First-principles data

| crystal | system | theory | remark | log10 of the uptake rate on O-covered W over that on SiOCH (250 °C) |
|---|---|---|---|---|
| W(110), with half a layer of O in threefold hollows (2×1) versus methylated amorphous SiO2 (a model of SiOCH), with 2.8 Si-CH3 and 1.4 OH per nm² | initial uptake of bis(ethylcyclopentadienyl)ruthenium with no inhibitor, precursor at 10 Pa | transition-state theory on optB88-vdW//r2SCAN+rVV10 (no better than guessing on published processes) | r2SCAN+rVV10 missed its lab check on sticking probabilities; first steps on ideal surfaces, not a film's selectivity; one patch of a glass that a learned potential made; the slab may have a lower form; this approach missed its lab check on selectivity; uptake on O-covered W may be too high; uptake on SiOCH may be too high | 14.0 |